adsorbate-free Ru (0001) facet, surface Ru atom (bonded to 9 Ru, and to Br of the adsorbate; level with the adsorbate-free surface's top heavy atom; one of 9 alike) beside reacted SiBr4 (split into BrSi (on Ru) and 3 × Br (on Ru)), coverage 0.99 per nm²; r2SCAN on r2SCAN+rVV10 geometries (remark: other products may be lower); ground-state Bader charge of Ru: 0.06 e; Bader charge of Ru with the core hole (hole charge included): -0.23 e; spread of initial-state Ru 3d5/2 binding-energy shifts over like sites (maximum minus minimum): 0.14 eV
clean (110) surface of RuAl, surface Ru atom (bonded to 6 Al and 4 Ru, and to Si of the adsorbate; level with the adsorbate-free surface's top heavy atom) beside intact adsorbed Si(OEt)4, coverage 1.00 per nm²; r2SCAN on r2SCAN+rVV10 geometries (remark: at best metastable, as a reacted form is lower); ground-state Bader charge of Ru: -1.72 e; Bader charge of Ru with the core hole (hole charge included): -1.66 e